Calculated properties

Within r2SCAN+rVV10, Li substituting for Ga in zinc-blende GaN [F-43m] (1 in 16) is found to have a net spin moment of the cell of 1.99 μB and a largest spin moment on one atom of 0.286 μB.

Lead substituting for bismuth (PbBi) in BiNiF6 [R-3] (sublattice concentration 1/4) was studied in LDA (remark: doubtful), where its net spin moment of the cell equals 5.13 μB.

A neutral ruthenium-on-vanadium antisite defect (Ru_{V}) (site 1 of 2) in V2Ru3Ir3 [Pm] (supercell size: 32 atoms, reference: pure elements) was studied in BEEF-vdW (remark: doubtful: it includes the strain energy of another functional's geometry), where its formation energy equals 0.75 eV.

The (10-10) face of HfZr2 [P6/mmm] (4.3-Å-thick slab) was studied in HSE06 (remark: doubtful: it includes the strain energy of another functional's geometry), where its surface energy equals 2.07 J/m².